DFT results

- tetragonal La5BiS4 (lanthanum bismuth sulfide) (space group I4/mmm): r2SCAN+rVV10 La-5d N(EF) per eV per La atom 0.68, La-4f N(EF) per eV per La atom 0.17, Bi-6s N(EF) per eV per Bi atom 0.002, Bi-6p N(EF) per eV per Bi atom 0.090, S-3p N(EF) per eV per S atom 0.060
- triclinic CuV6O15 (copper vanadium oxide) (space group P1): r2SCAN+U electron density-of-states effective mass 8.0 m_0, conduction-band effective DOS at 300 K 5.6e+20 cm^-3, energy separation to the next conduction band of the same spin 0.34 eV, spin splitting between the conduction band edges 0.02 eV, mh* 43 m_0, mh* (DOS) 11 m_0
- RaLa2ZnS5 (space group I4/mcm): r2SCAN+rVV10 shifted to the HSE06 gap calculated absorption onset relative to the band gap 0.83 eV, direct-transition absorption onset at α = 10 × 10⁴ cm⁻¹ 3.58 eV, coefficient of direct absorption for 589 nm light 0.00 per μm, maximum theoretical PV efficiency for a 0.5-micrometer-thick absorber (direct absorption only) 4.8 %
- URhGe2 (space group Immm): DFT-r2SCAN minimum Ge–Ge interatomic distance 2.44 Å, shortest Rh–Ge bond length 2.46 Å, shortest U–Ge bond length 2.97 Å, shortest U–Rh bond length 3.18 Å
- orthorhombic ZnMn2F6 (zinc manganese fluoride) (space group Pnnm): r2SCAN+U Vzz at the Zn nucleus -2.71 ×10²¹ V/m², zinc electric field gradient (EFG) asymmetry parameter 0.75, abs(CQ) for Zn 7.99 MHz, highest Zn NQR frequency 2.20 MHz, Vzz at the Mn nucleus 1.52 ×10²¹ V/m², manganese electric field gradient (EFG) asymmetry parameter 0.78
- monoclinic Na2IrO3 (sodium iridium oxide) (space group C2/m): DFT-r2SCAN net magnetic moment μ 0.00 μB/atom
- orthorhombic ZrGeTe3Se (space group Cmc21): r2SCAN+rVV10 shifted to the HSE06 gap real part of the refractive index for E ∥ a at 589 nm 3.50, refractive index for 589 nm light polarised parallel to the b-axis 3.74, refractive index n in the crystallographic c direction at λ = 589 nm 4.18
- tetragonal CaLa2SbN (space group P4/mmm): r2SCAN+rVV10 total DOS at the Fermi energy calculated with SOC 0.62 per eV per atom